Computed values

CaAlO(BO3) [Ccc2, orthorhombic] | r2SCAN | B0: 94 GPa